compound; space group; functional; result
Ba4Mn3ThO12; #166; r²SCAN+U; "Th 5f PDOS per atom integrated over occupied states 0.8; thorium 5f band centre (filled states only, valence band top at zero) -1.67 eV; O 2p PDOS per atom integrated over occupied states 5.0; oxygen 2p band centre (filled states only, valence band top at zero) -1.94 eV"
La4RhAu3; Pmm2; DFT-r2SCAN; DOS at EF 0.70 per eV per atom
C12H14CuN4O5; #5; r²SCAN+rVV10; avg. spin mag. moment per Cu (own + induced) 1 μB
CaSn4Se5; #71; r²SCAN+rVV10; "shortest Ca–Se bond length 2.96 angstrom; shortest Sn–Se bond length 2.99 angstrom"
Hf3Zr2Pt3; P63/mcm; DFT-r2SCAN; "Hf 5d partial density of states at the Fermi level per eV per Hf atom 0.58; Zr 4d partial density of states at the Fermi level per eV per Zr atom 0.97; Pt 5d partial density of states at the Fermi level per eV per Pt atom 0.18"
Nb2AlB6; #191; DFT-r2SCAN; "imaginary part of the dielectric constant due to interband transitions at 3 eV 16; imaginary part of the dielectric constant due to interband transitions at 5 eV 9.7"
Ti8AuSn2; #12; DFT-r2SCAN; highest spin moment in any atom-centred sphere 0.90 μB
C11H8Cl2N2OS; P-1; r²SCAN+rVV10; "mean atoms-in-molecules (AIM) charge on C 0.26 e; mean atoms-in-molecules (AIM) charge on H 0.15 e; mean atoms-in-molecules (AIM) charge on O -1.22 e; mean atoms-in-molecules (AIM) charge on N -1.34 e; mean atoms-in-molecules (AIM) charge on S 0.37 e; mean atoms-in-molecules (AIM) charge on Cl -0.25 e"